Simulation summary

Crystal; System; Method; Remark; Transition level above valence band of monolayer WSe2 (0/-1) [eV]
W on Hf's site near the interface of amorphous HfO2 on monolayer WSe2; 3.4 Å into the amorphous HfO2 from interface 1, at a site bonded to 6 O; TASK; "one site in one model; one charge is only metastable; the same calculation in HSE06 missed its lab check"; 2.05